First-principles data

Within r²SCAN, NiNbB₂ (Pnma, No. 62) is found to have a shortest B–B distance of 1.81 Å, a closest Ni–B contact distance of 2.01 Å and a closest Nb–B contact distance of 2.40 Å.

CdCu₂SiTeS₃ (Cm, No. 8) was studied in r²SCAN, where its closest Si–S contact distance equals 2.16 Å, its closest Cu–S contact distance equals 2.31 Å, its closest Si–Te contact distance equals 2.49 Å and its closest Cd–S contact distance equals 2.55 Å.

Within r²SCAN+rVV10, Ba8Sb4H2O (I4/mmm) is found to have a closest Ba–O contact distance of 2.59 Å, a closest Ba–H contact distance of 2.63 Å, a closest Sb–H contact distance of 3.45 Å and a closest Ba–Sb contact distance of 3.49 Å.

Bi₂SeO₁₀Te₂ (C2/c, No. 15) was studied in r²SCAN, where its closest Se–O contact distance equals 1.65 Å, its closest Te–O contact distance equals 1.87 Å and its closest Bi–O contact distance equals 2.21 Å.

Within r²SCAN, Eu(ClO₄)₃ (europium(III) perchlorate) (P6₃/m, No. 176) is found to have a closest Cl–O contact distance of 1.41 Å and a closest Eu–O contact distance of 2.44 Å.

KCeGeSe4 (P21) was studied in r²SCAN+rVV10, where its closest Ge–Se contact distance equals 2.32 Å, its closest Ce–Se contact distance equals 3.00 Å and its closest K–Se contact distance equals 3.32 Å.

Within r²SCAN+U, V₂MnCs₂O₆Br₂ (Cmm2, No. 35) is found to have a closest V–O contact distance of 1.62 Å, a closest Mn–O contact distance of 2.03 Å, a closest Mn–Br contact distance of 2.64 Å and a closest Cs–O contact distance of 3.19 Å.

CaMo2O7 (P21) was studied in r²SCAN, where its closest Mo–O contact distance equals 1.70 Å and its closest Ca–O contact distance equals 2.27 Å.